Calculated properties

crystal & functional & remark & result \\
\hline
elementary step Al(C$_{2}$H$_{5}$)(CH$_{3}$)* → Al(C$_{2}$H$_{5}$)* + CH$_{3}$* on Al-terminated γ-phase TiAl(110) & harmonic transition-state theory on r2SCAN+rVV10//rev-vdW-DF2 & the same calculation in rev-vdW-DF2 missed its lab check on barriers; no saddle, as the path falls straight to the products; the slab's lower magnetic state isn't used; a reactant or product has no intact minimum & common logarithm of the rate constant of the back reaction in s⁻¹ per site, at 300 °C and unit coverages 11.3 \\
the reaction CH2NH* → CHNH* + H* on Si-terminated C49-TiSi2(021) (axes a < c < b) & harmonic transition-state theory on optB88-vdW//rev-vdW-DF2 & the same calculation in rev-vdW-DF2 missed its lab check on barriers & common logarithm of the rate constant of the back reaction in s⁻¹ per site, at 300 °C and unit coverages 6.5; log10 of the probability of reaction per surface impingement from the gas at 300 °C 0.0 \\
the reaction HF* + O* → OH* + F* on Ir(111) & harmonic transition-state theory on optB88-vdW//rev-vdW-DF2 & the same calculation in rev-vdW-DF2 missed its lab check on barriers; a lower minimum than the products' lies just after the saddle & common logarithm of the rate constant of the back reaction in s⁻¹ per site, at 300 °C and unit coverages 13.1 \\
Al(CH$_{3}$)$_{3}$F* → Al(CH$_{3}$)$_{3}$* + F* on Rh(111) & harmonic transition-state theory on optB88-vdW//rev-vdW-DF2 & the same calculation in rev-vdW-DF2 missed its lab check on barriers; only an estimate, as no saddle converged & common logarithm of the rate constant of the back reaction in s⁻¹ per site, at 300 °C and unit coverages 11.3 \\